Within PBE, the (11-20) surface of MnZnOS [P3m1] (7.3 Å film) is found to have a specific surface energy of 0.35 J m-2.

Within PET-MAD-S 1.6 (machine-learned potential), the (11-20) hexagonal WN surface [P-6m2] (film thickness 8.5 Å) is found to have a specific surface energy of 1.88 J m-2.

the (100) Pd2CaSi2 surface [I4/mmm] (film thickness 6.2 Å) was studied in PET-OMAD-S (machine-learned potential), where its specific surface energy equals 1.20 J m-2.

the (11-20) CuBi surface [P63/mmc] (film thickness 11.1 Å) was studied in r²SCAN, where its specific surface energy equals 0.65 J m-2.